DFT results

When double perovskite Sr2AlTaO6 (Fm-3m) (at 5 GPa) is calculated with PBEsol, the lowest optical phonon frequency at Γ (imaginary shown as negative) is -50.68 cm^-1.